* (0001) Mg3Au2Ag2 surface in R-3m, film 13.4 angstroms in thickness: HSE06 (remark: doubtful) E_vac − EF 3.71 eV
* Sc5IrZn4 in P4/mmm, (101) surface, 12.8 Å film: PBEsol E_vac − EF 3.52 eV
* Ru2IrCo4 in R3m, (11-20) surface, 3.9 Å film: r2SCAN (remark: doubtful) E_vac − EF 4.34 eV
* Nb2W4Mo3 in P-3m1, (10-10) surface, 7.8 Å film: SG4 E_vac − EF 3.99 eV
* (1 0 1) HfTaC2 surface in P4/nmm, film 9.0 angstroms in thickness: optB88-vdW E_vac − EF 4.52 eV
* (1 0 0) TiCo5 surface in Cmmm, film 3.5 angstroms in thickness: r2SCAN (remark: doubtful) E_vac − EF 4.11 eV
* (0 0 1) Sr2AlO4 surface in I4/mmm, film 12.4 angstroms in thickness: r2SCAN E_vac − EF 4.23 eV
* Y3C2, (11-20)-oriented slab, roughly 7 angstroms thick: HSE06 (remark: doubtful: this k-mesh is coarse for a metal) E_vac − EF 2.38 eV